Heusler Ni2NbSn, (331) surface plane, no spin / DFT-r2SCAN / work function 4.6 eV
monoclinic MgGa2SnN4 (space group Pc, No. 7) / DFT-r2SCAN / theoretical least direct gap 1.77 eV
orthorhombic RhPd2Au3Be4 (space group Amm2, No. 38) / SCAN / net moment 0.0 μB/atom
orthorhombic LiScMn2B8 (space group Pmc21, No. 26) / a learned potential, on a structure that the potential relaxed and DFT didn't / volume by a learned potential, on a structure that it relaxed and DFT didn't 8.57 Å³ per atom / formation energy by a learned potential, on a structure that it relaxed and DFT didn't -0.424 eV per atom / energy above rivals by a learned potential, on a structure that it relaxed and DFT didn't 72 meV per atom
rhombohedral Ca2In(OH)S3 (space group R-3m, No. 166) / HSE06+D3 / theoretical least direct gap 3.21 eV / theoretical band gap with spin-orbit coupling 3.05 eV / density 3.50 g/cm³ / energy above competing phases 45 meV/atom
Ni8AgBe3Si4 (space group Pm-3m) / DFT-r2SCAN / density 7.12 g/cm³ / cohesive energy 4.76 eV/atom / states at Fermi level 0.416 per eV per atom
orthorhombic LiNb8O9 (space group Pmmm, No. 47) / DFT-r2SCAN / net moment 0.0 μB/atom
tetragonal TiV2Mn2 (space group I4/mmm, No. 139), (103) surface plane / DFT-r2SCAN / work function 4.2 eV
tetragonal NaCu4O5 (space group I4/m, No. 87) / DFT-PBEsol / net moment 0.0 μB/atom
monoclinic Sr2Ca3V3O13 (space group P21/m, No. 11) / r2SCAN+U / theoretical least direct gap 1.80 eV
CuRu2O6 (space group Immm) / r2SCAN, with the LDA for the positron / positron lifetime in the perfect crystal 184 ps
tetragonal Hf2CN (space group I41/amd, No. 141) / DFT-r2SCAN / net moment 0.0 μB/atom
trigonal Sr5Ta4O15 (space group P-3m1, No. 164) / r2SCAN+rVV10 / density 7.35 g/cm³ / energy above competing phases 14 meV/atom / cohesive energy 6.95 eV/atom
tetragonal MgZn2BeTe4 (space group I-4, No. 82) / r2SCAN+rVV10 / net moment 0.0 μB/atom
orthorhombic Be2GeSiN4 (space group Pmn21, No. 31) / r2SCAN, without spin-orbit coupling, over all directions / mean electron mass 0.40 m_e
cubic Ni20Zn3B6 (space group Fm-3m, No. 225) / DFT-r2SCAN / energy of formation -0.3 eV/atom
BaRuO4 (space group I41/a) / DFT-r2SCAN / net moment 0.0 μB/atom
triclinic Mg7Be15In2Te24 (space group P1, No. 1) / HSEsol / volume 26 Å³/atom
triclinic Y11Ta4MoO28 (space group P1, No. 1) / a learned potential, on a structure that the potential relaxed and DFT didn't / volume by a learned potential, on a structure that it relaxed and DFT didn't 12.96 Å³ per atom / formation energy by a learned potential, on a structure that it relaxed and DFT didn't -3.647 eV per atom / energy above rivals by a learned potential, on a structure that it relaxed and DFT didn't 38 meV per atom
triclinic Fe7CrMo12O48 (space group P1, No. 1) / r2SCAN+U (remark: the magnetic order is undecided) / net moment 0.0 μB/atom
triclinic Cu3Ge2Nb2O12 (space group P-1, No. 2) / r2SCAN+U / shear modulus 52 GPa / Young's modulus 131 GPa
monoclinic Sr2Pt2In (space group C2/c, No. 15), (11-1) surface plane / r2SCAN+rVV10 / work function 3.1 eV
rhombohedral Mn2Fe6N9H (space group R3m, No. 160) / DFT-r2SCAN / density 5.17 g/cm³ / energy above competing phases 91 meV/atom / cohesive energy 4.60 eV/atom / states at Fermi level 0.17 per eV per atom
orthorhombic lithium metatantalate (space group Pnma, No. 62), (021) surface plane / DFT-r2SCAN / surface energy 0.8 J/m2
tetragonal SrBe2N2 (space group I4/mcm, No. 140) / evGW0 from r2SCAN / least direct gap by evGW0 3.89 eV
hexagonal Cs2C9 (space group P6/mmm, No. 191), (0001) surface plane, another cut / r2SCAN+rVV10 / surface energy 0.5 J/m2
CaLa2ZrO6 (space group P21/c) / DFT-HSE06 (remark: without LO-TO splitting) / top optical phonon 667 cm-1
tetragonal BeGa2SnAs4 (space group I-42m, No. 121) / DFT-HSE06 / theoretical band gap 1.5 eV
rhombohedral Gd12Mg3Al10Si6O48 (space group R-3, No. 148) / DFT-r2SCAN / density 5.87 g/cm³ / energy above competing phases 11 meV/atom / cohesive energy 6.65 eV/atom
rhombohedral CaRh(OH)Te2 (space group R3m, No. 160) / r2SCAN+rVV10 / volume 19 Å³/atom
rutile chromium(IV) oxide (space group P42/mnm, No. 136) / DFT-r2SCAN / net moment 0.7 μB/atom; vs experiment: saturation moment per atom 0.667 μB (0 K)
NaTaN2 (space group P41212) / DFT-r2SCAN / energy of formation -1.1 eV/atom